| formula | space group | theory | remark | result |
|---|---|---|---|---|
| CsKRhF6 | P312 | DFT (r2SCAN) | - | magnetic moment per atom 0.11 μB/atom |
| Mg<sub>8</sub>InAl<sub>2</sub> | Imm2, orthorhombic | DFT (r2SCAN) | - | real part of the relative permittivity at 633 nm -32; imaginary part of the dielectric function at 633 nm 31 |
| HfNb | P21/m | DFT (r2SCAN) | - | reflectance at 450 nm 47 %; reflectance at 550 nm 52 %; reflectance at 633 nm 63 %; reflectance at 650 nm 65 % |
| Sr<sub>4</sub>ZnGa<sub>2</sub> | I4/mmm, tetragonal | DFT (r2SCAN) | metallic, and in good metals electrons carry most of the heat | Pugh's ductility index (B/G) 1.44; longitudinal wave speed c<sub>L</sub> 3.58 km/s; shear sound velocity 2.15 km/s; average acoustic velocity 2.38 km/s; θ<sub>D</sub> 220 K; amorphous limit of the lattice thermal conductivity 0.42 W m⁻¹ K⁻¹ |